Simulation summary

With PBEsol on r²SCAN+rVV10 geometries, we obtain for bulk cubic (Fm-3m) ZrO2 (remark: not checked against measurements) a ΔE vs. bulk monoclinic (P21/c) of 143.3 meV per cation.